DFT results

zinc-blende gallium(III) arsenide [F-43m], point defect Hf_Ga, charge 0, spin 1/2, about D2 symmetry, nucleus: As with 4 Ga at 2.45 to 2.46 Å, 6.2 Å from the atom with the most spin, mean of 4 alike by DD-PBE0 on HSE06 geometries (remark: the isotropic part lacks core polarization) → isotropic hyperfine coupling to arsenic-75 7.88 MHz, ⁷⁵As anisotropic hyperfine constant b (A∥ = a + 2b) 0.60 MHz